DFT results

With PET-OMAD-S (machine-learned potential), we obtain for LiYS2 in R-3m a bulk modulus of 51 GPa.
Calculations on Ag$_2$CdS$_2$ in P$\bar{3}$m1 with vdW-DF-C09 (remark: doubtful) yield a density of states within about 0.2 eV of the Fermi level of 0.029 states/eV per atom.